First-principles data

We ran hybrid DFT (HSE06) on SrCuO2 (space group Cmcm) and found that its D(E) averaged from about 0.4 eV below to about 0.4 eV above EF is 0.130 states/eV per atom. When WRuIr2O8 (space group Cmm2) is calculated with DFT (r2SCAN), the D(E) averaged from about 0.4 eV below to about 0.4 eV above EF is 0.446 states/eV per atom. We ran DFT (PBEsol) on Co2Rh3NiAl6 (space group Immm) (remark: doubtful: the average over energy may be far from the value at the Fermi level itself, and can even change the other way) and found that its D(E) averaged from about 0.4 eV below to about 0.4 eV above EF is 0.481 states/eV per atom. When Ca3Ta3WN7Cl (space group R3m) (far pair) is calculated with DFT (PBEsol), the D(E) averaged from about 0.4 eV below to about 0.4 eV above EF is 0.291 states/eV per atom. When Ir substituting for Mg in MgCu2O3 (space group Pmmn) (1 in 8) is calculated with N12 (remark: doubtful), the D(E) averaged from about 0.4 eV below to about 0.4 eV above EF is 0.431 states/eV per atom and the net magnetic moment of the simulation cell (spin only) is 0.001 μ_B. We ran DFT (r2SCAN) on Ta3Au2 (space group I4/mmm) and found that its D(E) averaged from about 0.4 eV below to about 0.4 eV above EF is 0.558 states/eV per atom. We ran hybrid DFT (HSE06) on GeTe (germanium telluride) (space group Fmmm) and found that its D(E) averaged from about 0.4 eV below to about 0.4 eV above EF is 0.192 states/eV per atom. We ran DFT (PBEsol) on Ga incorporated on the Zn sublattice (Ga(Zn)) (site 1 of 2) in MgTiRh4Zn2 (space group P4/mmm) (on 1 of 8 sublattice sites) and found that its D(E) averaged from about 0.4 eV below to about 0.4 eV above EF is 0.380 states/eV per atom. When a neutral vacancy on the Mo sublattice (V(Mo)) in Nb3Mo2 (space group I4/mmm) (25-atom simulation cell) is calculated with HSE12, the D(E) averaged from about 0.4 eV below to about 0.4 eV above EF is 0.676 states/eV per atom. We ran hybrid DFT (HSE06) on a neutral Zn-on-Ge antisite defect (Zn(Ge)) in Ca3ZnAl3Ge2 (space group P-62m) (27-atom simulation cell) and found that its D(E) averaged from about 0.4 eV below to about 0.4 eV above EF is 0.264 states/eV per atom. When a neutral Pd-on-Zn antisite defect (Pd(Zn)) (13-fold site) in HfPdZn4 (space group P4/mmm) (24-atom simulation cell) is calculated with r2SCAN+SOC, the D(E) averaged from about 0.4 eV below to about 0.4 eV above EF is 0.454 states/eV per atom. We ran HSE06+D3(BJ) on Ta incorporated on the Hf sublattice (Ta(Hf)) (next to 2 S, 1 Se and 3 Te) in Hf3S2SeTe3 (space group Cm) (on 1 of 9 sublattice sites) and found that its D(E) averaged from about 0.4 eV below to about 0.4 eV above EF is 0.212 states/eV per atom. We ran DFT (PBEsol) on V substituting for Pt (site 2 of 2) in FePt3 (space group P4/mmm) (1 in 24) (remark: doubtful) and found that its D(E) averaged from about 0.4 eV below to about 0.4 eV above EF is 0.881 states/eV per atom, its spin polarization near EF is 1.92 %, its net magnetic moment of the simulation cell (spin only) is 1.329 μ_B and its maximum local spin moment is 3.263 μ_B. We ran hybrid DFT (HSE06) on a neutral C interstitial in Sc2TeSe (space group P-6m2) (48-atom cell) and found that its D(E) averaged from about 0.4 eV below to about 0.4 eV above EF is 0.458 states/eV per atom. We ran hybrid DFT (HSE06) on TiBi2 (space group Fddd) and found that its D(E) averaged from about 0.4 eV below to about 0.4 eV above EF is 0.407 states/eV per atom. When Ti2VMo5 (space group I4/mmm) is calculated with HISS, the D(E) averaged from about 0.4 eV below to about 0.4 eV above EF is 0.880 states/eV per atom. When Ru4NiGe5 (space group C2/m) is calculated with DFT (r2SCAN), the D(E) averaged from about 0.4 eV below to about 0.4 eV above EF is 0.519 states/eV per atom. When Ti4CoSn (space group P4/mcc) is calculated with mTASK, the D(E) averaged from about 0.4 eV below to about 0.4 eV above EF is 1.017 states/eV per atom. We ran GAM on Au incorporated on the Pt sublattice (Au(Pt)) (12-fold site) in Pt5Sn2 (space group P4/mmm) (on 1 of 20 sublattice sites) and found that its D(E) averaged from about 0.4 eV below to about 0.4 eV above EF is 0.282 states/eV per atom. We ran hybrid DFT (HSE06) on a neutral Zn-on-Pd antisite defect (Zn(Pd)) in Sr2PdZn (space group R3m) (28-atom simulation cell) and found that its D(E) averaged from about 0.4 eV below to about 0.4 eV above EF is 0.559 states/eV per atom. We ran DFT (PBEsol) on Ge incorporated on the Si sublattice (Ge(Si)) in Ba3Ga4Si2 (space group C2/m) (on 1 of 6 sublattice sites) and found that its D(E) averaged from about 0.4 eV below to about 0.4 eV above EF is 0.505 states/eV per atom. We ran DFT (r2SCAN) on Sc4CSb2 (space group I4/mmm) and found that its D(E) averaged from about 0.4 eV below to about 0.4 eV above EF is 0.733 states/eV per atom. When a neutral Hf vacancy in HfZrAuAg (space group P4mm) (32-atom cell) is calculated with r2SCAN+SOC, the D(E) averaged from about 0.4 eV below to about 0.4 eV above EF is 0.571 states/eV per atom. We ran HISS on a neutral vacancy on the Ni sublattice (V(Ni)) (site 2 of 4) in La2Ni9Si (space group Cmmm) (36-atom simulation cell) and found that its D(E) averaged from about 0.4 eV below to about 0.4 eV above EF is 0.432 states/eV per atom. When a neutral Si-on-Ni antisite defect (Si(Ni)) in ScRuNiSi2 (space group I-4m2) (25-atom simulation cell) is calculated with OFR2, the D(E) averaged from about 0.4 eV below to about 0.4 eV above EF is 0.504 states/eV per atom. We ran DFT (PBEsol) on PuRuB4 (space group Cmmm) (remark: not the ground state) and found that its D(E) averaged from about 0.4 eV below to about 0.4 eV above EF is 0.875 states/eV per atom, its spin polarization near EF is 69.35 % and its maximum local spin moment is 4.117 μ_B. We ran DFT (r2SCAN) on a neutral vacancy on the Rh sublattice (V(Rh)) (4-fold site) in Ti2FeRh5B2 (space group P4/mbm) (40-atom simulation cell) (remark: doubtful: the cells may be in different spin or electronic states, so their differences needn't come from the stated change) and found that its D(E) averaged from about 0.4 eV below to about 0.4 eV above EF is 0.594 states/eV per atom, its spin polarization near EF is -8.09 % and its net magnetic moment of the simulation cell (spin only) is 20.16 μ_B. We ran r2SCAN+SOC on AgCu3Al6 (space group P3m1) and found that its D(E) averaged from about 0.4 eV below to about 0.4 eV above EF is 0.249 states/eV per atom. When Co3AgPd2Sb6 (space group R-3) is calculated with optB86b-vdW, the D(E) averaged from about 0.4 eV below to about 0.4 eV above EF is 0.643 states/eV per atom. When Ti8CuNi2Pt (space group I4/mmm) is calculated with HSE12s, the D(E) averaged from about 0.4 eV below to about 0.4 eV above EF is 0.584 states/eV per atom and the E_mix (ref. Ti4NiPt and Ti4CuNi, both P4/mmm) is -9.803 meV/atom. We ran r2SCAN+SOC on a neutral Pd-on-Au antisite defect (Pd(Au)) in Mg2PdAu4Zn (space group P4/mmm) (32-atom simulation cell) and found that its D(E) averaged from about 0.4 eV below to about 0.4 eV above EF is 0.301 states/eV per atom. When Ba2ZrRhO6 (space group Fm-3m) is calculated with mBEEF, the D(E) averaged from about 0.4 eV below to about 0.4 eV above EF is 0.386 states/eV per atom, the spin polarization near EF is -52.19 % and the maximum local spin moment is 0.555 μ_B.